Computed values

crystal	symmetry	case	method	remark	defect formation enthalpy ΔHf [eV]
SnPdZr	F-43m	neutral tin vacancy, 24-atom supercell, referenced to the pure elements	LAK	doubtful: it includes the strain energy of another functional's geometry	3.8
Zn6S2Se3Te	P3m1	neutral selenium-on-sulfur antisite (site 2 of 2), 36-atom supercell, referenced to the pure elements	SevenNet-l3i5 (machine-learned potential)	-	0.1
ordered GaTe0.5Se0.5	P-6m2	neutral tellurium vacancy, 32-atom supercell, referenced to the pure elements	r2SCAN+D3(BJ)	doubtful: it includes the strain energy of another functional's geometry	2.7
wurtzite MgTe	P63mc	neutral tellurium vacancy, 36-atom supercell, Mg-rich conditions	MACE-MPA-0 (machine-learned potential)	-	1.9
ordered Ge0.125Si0.875	I-42m	neutral silicon vacancy (site 3 of 3), 32-atom supercell, Ge-rich conditions	PET-OMAD-S (machine-learned potential)	-	3.3
zinc blende GaAs	-	neutral gallium vacancy, 32-atom supercell, Ga-rich conditions	PBE+D3(BJ)	doubtful: it includes the strain energy of another functional's geometry	3.4
NaCl-type CdS	-	neutral native sulfur interstitial, 32-atom supercell, S-rich conditions	PBE	doubtful: it includes the strain energy of another functional's geometry	1.7
HfZrN2	P-6m2	neutral N vacancy, 36-atom cell, from the pure elements	LDA	doubtful: it includes the strain energy of another functional's geometry	4.7
tetragonal InAgS2	-	neutral indium vacancy, 32-atom supercell, referenced to the pure elements	SevenNet-0 (machine-learned potential)	-	3.9
Mo2WS6	-	neutral tungsten-on-molybdenum antisite in a sheet, 36-atom supercell, referenced to the pure elements	PET-MAD-S 1.6 (machine-learned potential)	-	0.2
ordered W0.25Mo0.75Te2	Imm2	neutral tellurium vacancy (site 1 of 4), 24-atom supercell, referenced to the pure elements	rev-vdW-DF2	-	2.9
Ni3CoSi8	Cmmm	neutral silicon vacancy (next to 4 Ni), 24-atom supercell, referenced to the pure elements	PBEsol	doubtful: it includes the strain energy of another functional's geometry	1.8